Simulation summary

r²SCAN predicts that silver indium telluride (I-42d) has a Hill shear modulus of 14.13 GPa, a Young's modulus (Voigt–Reuss–Hill average) of 38.07 GPa, a C11 of 52.97 GPa, a C12 of 35.50 GPa, a C13 of 36.13 GPa and a C33 of 52.71 GPa. MACE-MPA-0+D3(BJ) (machine-learned potential) gives ordered Hg0.25Zn0.75S0.5Te0.5 (Cm) a Hill shear modulus of 15.16 GPa, a Young's modulus (Voigt–Reuss–Hill average) of 41.23 GPa and a ν (Hill average) of 0.360. PET-OMat-S (machine-learned potential) predicts that Zr2Co6Cu6P7 (Pm) has a Hill shear modulus of 54.88 GPa and a Young's modulus (Voigt–Reuss–Hill average) of 146.2 GPa. PET-OMat-S (machine-learned potential) predicts that Nb3MoCo2 (Fmm2) has a Hill shear modulus of 64.87 GPa and a Young's modulus (Voigt–Reuss–Hill average) of 176.0 GPa.